Computed values

S substituting for Al at the Σ5 (310)[001] symmetric tilt grain boundary in NiAl with the CsCl structure, one solute atom per 0.78 nm²
functional: PBEsol
remark: not checked against measurements
segregation energy from a substitutional site in bulk NiAl (negative if bound) (most stable site): -1.47 eV